Calculated properties

Task: estimate the r2SCAN result for neutral V_Au (10-fold site) in Au₇AgGa₂Sb₂ (space group I4/mmm, tetragonal) (supercell size: 24 atoms).
Answer: DOS near EF (about ±0.4 eV) 0.374 states/eV per atom

Q: What does TASK give for TaCuAl2 (space group P4/mmm)?
A: The DOS near EF (about ±0.4 eV) is 0.223 states/eV per atom.

Task: estimate the HISS result for Cl_N (next to 3 Hf and 3 Zr) in Hf₃Zr₄TiN₈ (space group R-3m, rhombohedral) (1 out of 16).
Answer: DOS near EF (about ±0.4 eV) 0.281 states/eV per atom

Q: What does AM05 give for Ta₂WN₃ (space group P-6m2, hexagonal)?
A: The DOS near EF (about ±0.4 eV) is 0.330 states/eV per atom.

Task: estimate the r2SCAN+SOC result for PdPt₁₁Te₆ (space group P1, triclinic) (close dopant pair).
Answer: DOS near EF (about ±0.4 eV) 0.449 states/eV per atom

Task: estimate the LDA result for In₂BiSbO₄ (space group P2/m, monoclinic) (remark: doubtful).
Answer: DOS near EF (about ±0.4 eV) 0.184 states/eV per atom

Q: What does GAM give for TaPd (space group P4/nmm, tetragonal)?
A: The DOS near EF (about ±0.4 eV) is 0.669 states/eV per atom.

Task: estimate the r2SCAN result for ZrRuGe (space group Pnma, orthorhombic) (remark: doubtful: the average over energy may be far from the value at the Fermi level itself, and can even change the other way).
Answer: DOS near EF (about ±0.4 eV) 0.414 states/eV per atom